* PrPtSn (P6̄2m, #189): PBE net magnetization 0.73 μ_B/atom
* ordered Mg₀.₅Zn₀.₅O (R3m, #160): r2SCAN lattice parameter a 3.225 angstrom, lattice constant c 31.50 angstrom, mass per unit volume 4.272 g/cm³, average nearest-neighbor distance ⟨dNN⟩ 1.969 angstrom
* AsCoMn (P4/nmm, #129): r2SCAN maximum atom-resolved spin moment 3.368 Bohr magnetons
* ordered MoSe₀.₅S₁.₅, ultrathin sheet, uniaxially strained by -1.6% along a shortest lattice vector: Stillinger-Weber (force field) strain energy 2.281 meV per atom, σ2D (uniaxial, tensile positive) -1.591 N/m
* BeZn3S4 (P3m1): PET-MAD-S 1.6+D3(BJ) (machine-learned potential) Voigt–Reuss–Hill shear modulus 38.64 GPa, Hill-averaged Young's modulus 100.2 GPa, C11 132.2 GPa, C12 59.36 GPa, C13 45.47 GPa, C33 173.3 GPa
* GeIn₄O₈ (C2/m, #12): revPBE+D3 V/N 13.7 Å³/atom
* delta-Al₃Ni₂: WC (remark: doubtful: it includes the strain energy of another functional's geometry) ΔHf -0.63 eV/atom; vs experiment: formation enthalpy = -67.5 kcal/mol (298 K)
* L10 FeNi (P4/mmm, #123): MACE-MPA-0 (machine-learned potential) (remark: without LO-TO splitting) top zone-centre optical mode 251 1/cm
* Cd₃Hf₂O₉Sn (P3m1, #156): MACE-MPA-0 (machine-learned potential) ΔHf -2.09 eV/atom
* Cd₆S₃SeTe₂ (Pmm2, #25): MACE-MPA-0 (machine-learned potential) V/N 30.1 Å³/atom
* spinel cadmium aluminum oxide (Fd3̄m, #227): PBE mass per unit volume 5.025 g/cm³, average nearest-neighbor distance ⟨dNN⟩ 1.986 angstrom, lattice parameter a 8.476 angstrom, ⟨dNN⟩ (Al site, 6-fold coordination) 1.961 angstrom
* C₃Si₂Sn (P3m1, #156): GW (G0W0 from PBE) calculated VBM–CBM gap 1.42 eV
* baddeleyite-type TiO2 (P21/c): PBE (remark: doubtful: it includes the strain energy of another functional's geometry) ΔHf -2.95 eV/atom; vs experiment: TiO2 (rutile, P42/mnm): formation enthalpy = -945 kJ/mol (298 K)
* AlSe₈V₄ (F4̄3m, #216), in the V₄AlS₈ lattice: r2SCAN electronic DOS in a window of about ±0.4 eV centered on the Fermi energy 0.150 states/eV per atom, maximum atom-resolved spin moment 1.284 Bohr magnetons
* C₂Na₂NiO₆ (R3̄, #148): r2SCAN net magnetization 0.00 μ_B/atom
* diamond-cubic Ge (Fd-3m): PBE compression modulus 60 GPa; vs experiment: bulk modulus = 76.8 GPa